Simulation summary

Calculations on F on O's site in amorphous InGaZnO4 (at an O site originally bonded to Ga at 1.89 Å, Ga at 1.89 Å, In at 2.20 Å) with HSE06 (relaxed in HSE06) (remark: a learned potential made the glass; not checked against measurements; one site in one model; one of its charges may have a lower form; includes a lasting rearrangement of the glass) yield a (+/-) CTL below the CBM of -0.75 eV.